Computed values

compound	space group	system	theory	average in-plane stress (tensile positive) [GPa]
ordered GeS<sub>0.5</sub>Se<sub>1.5</sub>	Cm	-3.6% (001) biaxial strain, out-of-plane dimension fixed	r2SCAN+D3(BJ)	-2.766